cleavage of hydrogen from surface-bound HCN, with CN and H both staying adsorbed, on Al3Ta(110) terminated by aluminum
functional: RPBE//rev-vdW-DF2
energy barrier for the surface reaction from the adsorbed initial state: 1.07 eV
ETS − E(gas-phase reactant): 0.49 eV

Σ7 (321)[-111] symmetric tilt grain boundary in fcc Ag
functional: r2SCAN meta-GGA
remark: this method missed its lab check
grain boundary energy: 0.533 J m-2
excess volume per unit area: 0.30 Å

an intermediate of the gas-phase ligand exchange TaBr5 + AlCl3 → TaBr4Cl + AlBrCl2, singlet, with both the old and the new bonds
functional: ωB97M-V//ωB97X-D3(BJ)
remark: not checked against measurements
enthalpy change from the free reactants at 298 K: -97.6 kJ/mol

gas-phase reaction ReCp(CO)2(OH2) → ReCp(CO)(OH2) + CO
functional: a collision-limit estimate on r²SCAN-D4//PBE0-D3(BJ)
remark: not checked against measurements
maximum possible log10 k∞ at 200 °C, k∞ in s⁻¹: -13.6
maximum possible log10 k∞ at 300 °C, k∞ in s⁻¹: -8.0
maximum possible log10 k∞ at 400 °C, k∞ in s⁻¹: -4.0

low-density a-InGaZnO4 model with ρ = 4.75 g·cm⁻³, O atom (bonded to 1 In, 1 Ga and 1 Zn; to 2 In, 1 Ga and 1 Zn without the defect; 2.78 Å from the defect) at interstitial H (charge -1; as a hydroxyl; nearest metals Zn at 2.4 Å, In at 2.5 Å, Zn at 2.5 Å, Zn at 2.9 Å and Ga at 3.1 Å)
functional: r2SCAN meta-GGA
remark: such values missed their lab check; a learned potential made the glass; metals trap two of the electrons, and in HSE06 such forms are almost never as stable as charge +1
¹⁷O C_Q: -5.29 MHz
η (EFG): 0.68

reaction Ni(dmap)2(g) + 2 SiH3Cl(g) → NiSi2(s) + 2 CH3N(CH3)CH2C(CH3)O(g) + 3 H2(g) + 2 HCl(g), dmap: 1-dimethylamino-2-propoxide
functional: r²SCAN+rVV10//rev-vdW-DF2
remark: this method missed its lab check, putting depositions too far uphill
ΔE_rxn (electronic): 1.54 eV
free energy of reaction, ΔGr, at 200 °C and a partial pressure of 1 bar for each gas: -1.76 eV
free energy of reaction, ΔGr, at 300 °C and a partial pressure of 1 bar for each gas: -2.36 eV
free energy of reaction, ΔGr, at 400 °C and a partial pressure of 1 bar for each gas: -2.96 eV

rhombohedral MoS2, point defect N_S, substitutional 3a site bonded to 3 Mo, mean bond length at the site 2.40 Å, atoms exchanged with the pure elemental phases
functional: r²SCAN+rVV10 with HSE06 band edges
remark: not checked against measurements
defect formation energy with EF halfway between the VBM and CBM: 1.54 eV
ground-state defect charge for EF − EV = Eg/2: -1 e

Al-Sb bond breaking by acid hydrolysis (H3O⁺, aqueous) in the Al(OH)2(H2O)-SbH2 cluster model of AlSb, explicit solvation by 3 extra waters, 1 molar etchant, hydrolytic mechanism
functional: r²SCAN-D4/SMD//B3LYP-D4
remark: this method missed its lab check; the change with temperature is unreliable; the metal has fewer neighbors than in many solids, so may react far more easily than its film; the metal may hold too few waters; ωB97M-V's barriers on metals are below measured ones
log10 of the Eyring rate constant per bond (s⁻¹) at 80 °C and 1 M etchant: 7.2
log10 of the Eyring rate constant per bond (s⁻¹) at 160 °C and 1 M etchant: 6.9

(111) SrF2 surface, reaction Sr(acac)* + F* → Sr vacancy + SrF(acac)(g) at a top Sr atom (originally bonded to 7 F), 1.29 nm² slab cell
functional: HSE06-D3(BJ)//r²SCAN+rVV10
remark: not checked against measurements
desorption energy (E_des) of the etch product: 5.78 eV

indium-doped wurtzite GaN (33.3% of cation sites), zero external stress, random alloy modelled by one Ga32In16N48 SQS, no domain walls
functional: r²SCAN+rVV10
remark: not checked against measurements
e33 piezoelectric coefficient: 0.98 C/m2
e31 piezoelectric coefficient: -0.51 C/m2
e15 piezoelectric coefficient: -0.37 C/m2
clamped-film piezoelectric coefficient e31,f: -0.81 C/m2

AlN (wurtzite), Zn content 16.7% and Si content 16.7% of cation sites, zero external stress, random alloy modelled by one Al32Zn8Si8N48 SQS, no domain walls
functional: r²SCAN+rVV10
e33 (clamped-ion): -0.56 C/m2
internal-relaxation part of the piezoelectric stress coefficient e33: 1.75 C/m2
clamped-ion elastic stiffness constant c33: 492 GPa

non-crystalline Al2O3 carrying 7.2 fluorine atoms per nm² of surface, surface Al atom (bonded to 4 O, and to Cl of the adsorbate; 3.1 Å below the adsorbate-free surface's top heavy atom) beside reacted HfCl4 (split into Cl3Hf (on F and O) and Cl (on Al)), at a coverage of 0.90/nm²
functional: r²SCAN ΔSCF on r²SCAN+rVV10 geometries
remark: its lab check passed, but had no case like this; one small patch, and a learned potential made the glass; the surface is metastable, as it has a lower form; its calibration, in a metal, may not carry over; other products may be lower
EB(Al 2p3/2) (adsorbate-free surface E_vac = 0, calibrated to one experimental line): 80.86 eV

RuSi [Pm-3m], free-standing 0.43 nm diameter [111] nanowire, 6 atoms per repeat, as Ru3Si3, 300 K, current along the wire
functional: r2SCAN meta-GGA
remark: not checked against measurements; magnetic here, unlike the bulk, perhaps spuriously
ballistic electrical conductance for a chemical potential shift of -0.2 eV: 1.59 G₀
ballistic electrical conductance for a chemical potential shift of -0.1 eV: 1.53 G₀
ballistic electrical conductance for a chemical potential shift of +0.1 eV: 2.53 G₀
ballistic electrical conductance for a chemical potential shift of +0.2 eV: 3.03 G₀

Al3Ti [I4/mmm], O at a vacancy trap on the Al sublattice, minimum-energy V_Al site, O neighbors: 2 Al + 2 Ti, incl. E_f(V_Al), μ_O from H2O consumed and H2 formed, μ_Al from elemental Al
functional: RPBE on rescaled r²SCAN geometries
remark: not checked against measurements
E_sol (no ZPE): 1.64 eV
impurity solution energy after r2SCAN zero-point correction: 1.42 eV

hydroxylated anatase TiO2(001), with 4.7 terminal OH per nm², N atom (in C8H25HfN4; bonded to 2 C and Hf, and to Ti of the surface) of reacted Hf(NMe2)4 (turned into C8H25HfN4 (with H from the slab, on O and Ti)), coverage 0.78 per nm²
functional: r²SCAN ΔSCF on r²SCAN+rVV10 geometries
remark: its lab check passed, but had no case like this; the real surface's full reconstruction is left out; other products may be lower
EB(N 1s) (adsorbate-free surface E_vac = 0, calibrated to one experimental line): 403.15 eV

HfF4 (amorphous), ligand transfer F* + HCl → Cl* + HF, which hands Cl to a top Hf atom (originally bonded to 6 F), 1.39 nm² slab cell
functional: transition-state theory on rev-vdW-DF2//r²SCAN+rVV10
remark: r2SCAN+rVV10 missed its lab check on barriers; one site of one small amorphous model; the products lie above the transition state
log10 of the reaction rate per free site (s⁻¹) from the gas at 1 Torr and 150 °C: 3.2
log10 of the reaction rate per free site (s⁻¹) from the gas at 1 Torr and 250 °C: 3.0
log10 of the reaction rate per free site (s⁻¹) from the gas at 1 Torr and 350 °C: 2.9
log10 of the unimolecular rate constant in s⁻¹ at 150 °C, adsorbed state to transition state: 9.4
log10 of the unimolecular rate constant in s⁻¹ at 250 °C, adsorbed state to transition state: 10.0
log10 of the unimolecular rate constant in s⁻¹ at 350 °C, adsorbed state to transition state: 10.5

elementary step Si2Cl6* → SiCl2SiCl3* + Cl* on the Si termination of tetragonal MoSi2(112) at 9.7 nm⁻² O precoverage, slab cell with a surface area of 1.24 nm²
functional: rev-vdW-DF2
remark: not checked against measurements; the surface itself rearranges; the layer rearranges into a lower form than its reference; the layer has a lower arrangement that the search missed; the search may have missed a lower arrangement of the layer; may include a further rebuilding of the surface
surface reaction energy ΔE, each adsorbate in its own cell: -1.17 eV

H/Si(001)-(2×1), H-covered everywhere but the reaction site, reaction SnH3* + H* → SnH2* + H2(g) (elimination from an adsorbed fragment; the group's H leaves with the other site's H) at neighbouring atoms of two dimers in one row (Ge-SnH3 and Ge-H), in-plane supercell area 2.36 nm²
functional: transition-state theory on r²SCAN+rVV10
remark: not checked against measurements; a spin crossing wasn't calculated
lg(k/s⁻¹) at 400 °C: 1.0
lg(k/s⁻¹) at 600 °C: 4.0
lg(k/s⁻¹) at 800 °C: 5.9
lg(k/s⁻¹) at 1000 °C: 7.2

aqueous conversion of [In(SO3)(H2O)5]⁺ (pentagonal bipyramidal, singlet, ligand bound by 2 O) to [In(HSO3)(OH)(H2O)4]⁺ (octahedral, singlet, ligand bound by 1 O, protonated at O), balanced by liquid water; ligand, in any protonation state: sulfite
functional: LC-ωPBE-D3(BJ)/SMD//B3LYP-D4 with no outer waters
remark: not checked against measurements
standard Gibbs free energy change at 25 °C: 11.9 kJ/mol

Ti2CN [I41/amd], diffusion of interstitial H, at the highest saddle for diffusion in three dimensions, H next to 2 C and 4 Ti and 2 N
functional: r2SCAN meta-GGA
d_min(H-C): 1.67 Å
d_min(H-Ti): 1.73 Å
d_min(H-N): 2.15 Å
distance between the H atom and the closest Ti site of the perfect lattice: 1.64 Å
H jump distance: 1.23 Å

inner-site Mo_N defect in an isolated MoSi2N4 monolayer
functional: r²SCAN+rVV10+SOC
remark: such values missed their lab check
charge-state transition level (+1/0) referenced to the VBM: 0.03 eV
donor ionization energy (+1/0): 1.87 eV
defect level ε(+1/0) with respect to the vacuum level: -5.44 eV
acceptor ionization energy (0/−1): 1.66 eV
charge-state transition level (0/−1) under the CBM: 0.24 eV
defect level ε(0/-1) with respect to the vacuum level: -3.82 eV

non-crystalline HfO2 with 6.7 surface OH groups per square nanometer, full inhibitor layer of acetic acid (bound by AcOH + OH* → C2H3O2* + H2O), 1.19 nm² surface unit cell, packing density 6.7 molecules/nm²
functional: r²SCAN+rVV10
remark: one patch of a glass that a learned potential made
highest occupied state of the slab referenced to the vacuum level: -5.44 eV
energy of the slab's lowest empty electronic level with the vacuum level at zero: -1.53 eV

BN [F-43m], Cr on B's site, charge +1, 2 unpaired electrons, no free-carrier scattering, 1e20 defects/cm³
functional: PBEsol (partly with r²SCAN force constants) + T-matrix and Boltzmann transport
remark: the same calculation in r2SCAN missed its lab check on dopants that give free carriers; the defect's scattering is probably a little low; leaves out scattering by the defect's spin or reorientation; from a small supercell, whose images affect the defect strongly
lattice thermal conductivity at 300 K with defect scattering from force-constant changes only: 441 W m-1 K-1

bare Mo(110) surface, reaction MoOCl4 → MoCl4* + O* at a full inhibitor layer of butanal (bound by butanal → C4H7O* + ½ H2; 5.9 per nm²), 1.54 nm² periodic slab, gas held at 10 Pa
functional: transition-state theory on r²SCAN+rVV10
remark: not checked against measurements; a product has no bond to the surface, and might desorb; an unconfirmed saddle; each molecule is taken to wait as the bound ion; its electronic state is in doubt; the adsorbed precursor is ionized, so this holds only at about one per cell; the product can fall back, so it assumes a further step that takes 1 s; with estimated vibrations
log10 of the site-normalised net rate (s⁻¹) at 250 °C, parallel reactions not considered: -6.5
log10 of the site-normalised net rate (s⁻¹) at 400 °C, parallel reactions not considered: -2.4
log10 of the site-normalised net rate (s⁻¹) at 550 °C, parallel reactions not considered: -2.3